DFT results

When CaCdF4 (P4/mmm) is calculated with vdW-DF-cx, the energy of mixing ΔE$_{mix}$ (reference states: CaF$_{2}$ and CdF$_{2}$, both in space group Fm-3m) is -5.450 meV per atom.